DFT results

[Stillinger-Weber (force field)] WMoS2Se2, sheet, +0.75% biaxial strain in its plane: lowest zone-center optical phonon frequency (negative if imaginary) = 126.5 cm-1
[SevenNet-l3i5 (machine-learned potential)] Sr2PbSnO6 in P4/mmm: lowest zone-center optical phonon frequency (negative if imaginary) = -99.09 cm-1
[Tersoff (force field)] B3 ZnO, +1.8% shear strain between [001] and [110]: lowest zone-center optical phonon frequency (negative if imaginary) = 660.5 cm-1
[PBE+D3(BJ)] SrAu2 in P6/mmm, -1.5% biaxial strain in the (0001) plane, other dimensions held: lowest zone-center optical phonon frequency (negative if imaginary) = 48.62 cm-1
[rigid-ion Morse (force field)] SrFe2ZrO6 in R32: lowest zone-center optical phonon frequency (negative if imaginary) = -237.9 cm-1
[PET-MAD-S 1.6 (machine-learned potential)] ordered PbS0.5Se0.5 in P2/m, +1% biaxial strain in the (010) plane: lowest zone-center optical phonon frequency (negative if imaginary) = -31.04 cm-1
[DFT-PBEsol] ZnSiN2 in R3m: lowest zone-center optical phonon frequency (negative if imaginary) = 163.1 cm-1
[r2SCAN+D3(BJ)] wurtzite AlSb: lowest zone-center optical phonon frequency (negative if imaginary) = 50.33 cm-1, direction-averaged optical dielectric constant = 9.974; vs experiment: AlSb (zincblende, F-43m): electronic permittivity 10.24 (from refractive index)